Computed values

1. HfBeSi (hafnium beryllium silicide) in P6₃/mmc, (10-12) slab: r²SCAN r2SCAN-calculated hydrogen adsorption energy ΔE_H -1.30 eV, r2SCAN-calculated nitrogen adsorption energy ΔE_N -2.51 eV, r2SCAN-calculated ΔΔE_ads(H − N) 1.21 eV
2. Fe-Ni-Zn compound Fe₃Ni₆Zn in P2₁/m, (113) slab: r²SCAN r2SCAN-calculated hydrogen adsorption energy ΔE_H -0.71 eV, r2SCAN-calculated sulfur adsorption energy ΔE_S -2.21 eV, r2SCAN-calculated ΔΔE_ads(H − S) 1.50 eV
3. Ni-Be-Zn compound Ni₅Be₄Zn in P4/mmm, (001) slab: r²SCAN r2SCAN-calculated hydrogen adsorption energy ΔE_H -0.475 eV, r2SCAN-calculated adsorption energy E_ads for CO -1.30 eV, atomic hydrogen adsorption energy minus CO adsorption energy from the r²SCAN meta-GGA 0.82 eV
4. Y-Co-Ni compound Y₂CoNi₅ in R3m, (0001) slab: r²SCAN r2SCAN-calculated hydrogen adsorption energy ΔE_H -0.77 eV, r2SCAN-calculated oxygen adsorption energy ΔE_O -2.22 eV, r2SCAN-calculated ΔΔE_ads(H − O) 1.45 eV
5. MnRuAs in P-62m, (11-21) surface: r²SCAN r2SCAN-calculated hydrogen adsorption energy ΔE_H -0.77 eV, r2SCAN-calculated adsorption energy E_ads for CO -2.17 eV, atomic hydrogen adsorption energy minus CO adsorption energy from the r²SCAN meta-GGA 1.40 eV
6. Zr4NbC5 in C2/m, slab: large: r²SCAN r2SCAN-calculated hydrogen adsorption energy ΔE_H -0.45 eV
7. Ca₂Ir₃O₈ (calcium iridium oxide) in C2/m, (100) slab: r²SCAN r2SCAN-calculated hydrogen adsorption energy ΔE_H -0.888 eV
8. HfMoN (hafnium molybdenum nitride) in P4/nmm, (001) slab: r²SCAN r2SCAN-calculated hydrogen adsorption energy ΔE_H 0.35 eV, r2SCAN-calculated adsorption energy E_ads for OH -0.935 eV, atomic hydrogen adsorption energy minus OH adsorption energy from the r²SCAN meta-GGA 1.29 eV
9. Zr-Co-Zn compound ZrCoZn in Cmcm, (130) slab: r²SCAN r2SCAN-calculated hydrogen adsorption energy ΔE_H -1.08 eV
10. Dy₃Fe₂Si₃ (dysprosium iron silicide) in Cmcm, (010) slab: r²SCAN r2SCAN-calculated hydrogen adsorption energy ΔE_H -0.43 eV, r2SCAN-calculated nitrogen adsorption energy ΔE_N -1.44 eV, r2SCAN-calculated ΔΔE_ads(H − N) 1.01 eV
11. BaRu₂O₆ (barium ruthenium oxide) in P-31m, (0001) slab, slab: large: r²SCAN r2SCAN-calculated hydrogen adsorption energy ΔE_H -0.95 eV, r2SCAN-calculated adsorption energy E_ads for CH₃ 0.34 eV, atomic hydrogen adsorption energy minus CH₃ adsorption energy from the r²SCAN meta-GGA -1.29 eV
12. Nb-Pd-Ag compound NbPd₅Ag₂ in I4/mmm, (001) slab: r²SCAN r2SCAN-calculated hydrogen adsorption energy ΔE_H -0.28 eV, r2SCAN-calculated sulfur adsorption energy ΔE_S -2.091 eV, r2SCAN-calculated ΔΔE_ads(H − S) 1.81 eV
13. YCoNi in Imma, (011) surface: r²SCAN r2SCAN-calculated hydrogen adsorption energy ΔE_H -0.97 eV
14. LaNiAsO in P4/nmm, (102) surface, slab: large: r²SCAN r2SCAN-calculated hydrogen adsorption energy ΔE_H 0.03 eV, r2SCAN-calculated sulfur adsorption energy ΔE_S -0.882 eV, r2SCAN-calculated ΔΔE_ads(H − S) 0.91 eV
15. Co₂TiSi (cobalt titanium silicide) in Fm-3m, (110) slab: r²SCAN r2SCAN-calculated hydrogen adsorption energy ΔE_H -0.93 eV, r2SCAN-calculated oxygen adsorption energy ΔE_O -1.94 eV, r2SCAN-calculated ΔΔE_ads(H − O) 1.01 eV
16. γ-titanium aluminide (101): r²SCAN r2SCAN-calculated hydrogen adsorption energy ΔE_H -1.01 eV